At the PBEsol level, a (001)-oriented WIrO4 surface [P21/c] (5.2 Å film) shows a mean distance to the nearest neighbour of 1.883 Å, a distance between the film's outermost nuclei of 4.222 Å and a shortest distance between two atoms of 1.842 Å.
At the PBEsol level, a (11-20)-oriented InGa2As2Sb surface [P3m1] (6.3 Å film) shows a mean distance to the nearest neighbour of 2.522 Å, a distance between the film's outermost nuclei of 4.878 Å and a shortest distance between two atoms of 2.440 Å.
According to PBEsol, the (100) surface of AlB2N3 [I-4m2] (8.1 Å film) has a mean distance to the nearest neighbour of 1.588 Å, a distance between the film's outermost nuclei of 6.967 Å and a shortest distance between two atoms of 1.493 Å.
At the PBE level, a (11-20)-cut slab of ordered Hf0.5Zr0.5 (about 10 Å thick, with Ga for the outermost Hf) shows a mean distance to the nearest neighbour of 2.971 Å, a height between the outermost atoms of 7.619 Å and a distance from a replaced site to the nearest atom of the rest of the film of 2.914 Å.